Task: estimate the r2SCAN meta-GGA result for an O atom (bonded to 1 In and 3 Ga; 3.72 Å from the defect) at interstitial H (charge +1; as a hydroxyl; nearest metals Ga at 2.4 Å, Zn at 2.5 Å, Zn at 2.6 Å, In at 2.9 Å and Zn at 2.9 Å) in amorphous InGaZnO4 (cooled at 270 K/ps) (remark: not checked against measurements; a learned potential made the glass; includes a lasting rearrangement of the glass; without the cell's charged background, about 0.2 eV higher per unit of positive charge; with the core hole its sign may differ).
Answer: initial-state O 1s binding energy relative to the average for oxygen in the defect-free film 0.60 eV and O 1s binding energy shift in the initial-state approximation, relative to the same atom without the defect 0.10 eV